DFT results

At the r2SCAN meta-GGA level, orthorhombic intermetallic TaRu (Pmma, no. 51) shows a resistivity times mean free path along worst axis of 44.6 ×10⁻¹⁶ Ω m².
At the r2SCAN+rVV10 level, monoclinic BaHI2 (C2/m, no. 12) shows a distance to the next valence band of 0.14 eV.